Computed values

[HSE06 hybrid DFT] substitutional Zn on an Al site near the amorphous Al2O3/amorphous In3GaZn2O8 interface, at a depth of 0.3 Å in amorphous In3GaZn2O8 from interface 1, 5-fold coordinated by O (remark: one site in one model; a metastable level; this method missed its lab check; includes rebonding): charge transition level above the a-In3GaZn2O8 VBM for 0 → -1, at the fixed geometry of the initial charge state = 2.84 eV, reorganisation energy released in charge state -1 after vertical charge transition from 0 = 1.81 eV, configuration coordinate displacement ΔQ for the 0/-1 transition = 9.3 amu^½ Å